DFT results

## TiNaKF6 (#149)
DFT-r2SCAN results
K 3p PDOS per atom integrated over occupied states: 6.0
mean energy of the filled potassium 3p states measured from the valence band edge: -8.63 eV
Ti 3d PDOS per atom integrated over occupied states: 1.7
mean energy of the filled titanium 3d states measured from the valence band edge: -2.27 eV
F 2p PDOS per atom integrated over occupied states: 5.6
mean energy of the filled fluorine 2p states measured from the valence band edge: -1.07 eV

## Al5Ag4La2 (#71)
DFT-r2SCAN results
La 5d PDOS per atom integrated over occupied states: 2.3
DOS-weighted average of E − EF over occupied La 5d states: -2.28 eV
La 4f PDOS per atom integrated over occupied states: 0.1
DOS-weighted average of E − EF over occupied La 4f states: -2.02 eV
Ag 4d PDOS per atom integrated over occupied states: 9.7
DOS-weighted average of E − EF over occupied Ag 4d states: -5.68 eV

## Ga4ZnIr5 (#123)
DFT-r2SCAN results
Ga 4p PDOS per atom integrated over occupied states: 2.2
DOS-weighted average of E − EF over occupied Ga 4p states: -5.45 eV

## SrAgRu2O8 (C2/m)
DFT-r2SCAN results
Ag 4d PDOS per atom integrated over occupied states: 9.6
DOS-weighted average of E − EF over occupied Ag 4d states: -2.86 eV
Ru 4d PDOS per atom integrated over occupied states: 5.4
DOS-weighted average of E − EF over occupied Ru 4d states: -6.35 eV
O 2p PDOS per atom integrated over occupied states: 4.8
DOS-weighted average of E − EF over occupied O 2p states: -4.39 eV

## AcTlCs2Br6 (#14)
r2SCAN+rVV10 results
Ac 5f PDOS per atom integrated over occupied states: 0.4
mean energy of the filled actinium 5f states measured from the valence band edge: -1.20 eV
Br 4p PDOS per atom integrated over occupied states: 5.5
mean energy of the filled bromine 4p states measured from the valence band edge: -1.39 eV

## Fe3Cr2SnP6O24 (#1)
r2SCAN+U results
Sn 5p PDOS per atom integrated over occupied states: 0.9
DOS-weighted average of E − EF over occupied Sn 5p states: -8.34 eV
P 3p PDOS per atom integrated over occupied states: 1.0
DOS-weighted average of E − EF over occupied P 3p states: -7.55 eV
O 2p PDOS per atom integrated over occupied states: 5.0
DOS-weighted average of E − EF over occupied O 2p states: -5.30 eV

## Rh2In2Sn (P4/mbm)
DFT-r2SCAN results
Rh 4d PDOS per atom integrated over occupied states: 8.5
DOS-weighted average of E − EF over occupied Rh 4d states: -2.49 eV
In 5s PDOS per atom integrated over occupied states: 1.0
DOS-weighted average of E − EF over occupied In 5s states: -6.36 eV
In 5p PDOS per atom integrated over occupied states: 2.0
DOS-weighted average of E − EF over occupied In 5p states: -3.82 eV

## Sc2O2Te (#194)
DFT-r2SCAN results
Te 5p PDOS per atom integrated over occupied states: 4.6
DOS-weighted average of E − EF over occupied Te 5p states: -3.41 eV

## SnGaPdIrSr (#129)
DFT-r2SCAN results
Ir 5d PDOS per atom integrated over occupied states: 8.3
DOS-weighted average of E − EF over occupied Ir 5d states: -2.48 eV
Pd 4d PDOS per atom integrated over occupied states: 9.4
DOS-weighted average of E − EF over occupied Pd 4d states: -3.15 eV
Ga 4s PDOS per atom integrated over occupied states: 1.3
DOS-weighted average of E − EF over occupied Ga 4s states: -6.62 eV

## C4O2SCl4 (#15)
r2SCAN+rVV10 results
Cl 3p PDOS per atom integrated over occupied states: 4.9
mean energy of the filled chlorine 3p states measured from the valence band edge: -3.73 eV

## SnCs2As (#57)
r2SCAN+rVV10 results
Cs 5p PDOS per atom integrated over occupied states: 5.9
DOS-weighted average of E − EF over occupied Cs 5p states: -10.61 eV
Sn 5s PDOS per atom integrated over occupied states: 1.6
DOS-weighted average of E − EF over occupied Sn 5s states: -7.04 eV
Sn 5p PDOS per atom integrated over occupied states: 2.7
As 4s PDOS per atom integrated over occupied states: 1.7

## Ni2BiTe3 (#166)
r2SCAN+rVV10 results
Bi 6s PDOS per atom integrated over occupied states: 1.9
DOS-weighted average of E − EF over occupied Bi 6s states: -11.06 eV
Bi 6p PDOS per atom integrated over occupied states: 3.1
DOS-weighted average of E − EF over occupied Bi 6p states: -2.83 eV
Ni 3d PDOS per atom integrated over occupied states: 8.8
DOS-weighted average of E − EF over occupied Ni 3d states: -2.57 eV